Computed values

1. beta-carborundum, vanadium dopant on a silicon site, 3C polytype, charge -1, spin 1, about Td symmetry, nucleus: V with 4 C at 2.02 Å, part of the defect and with the most spin: PBEsol on HSE06 geometries (remark: not checked against measurements; not a gapped ground state in this method) ⁵¹V quadrupolar coupling constant 0.00 MHz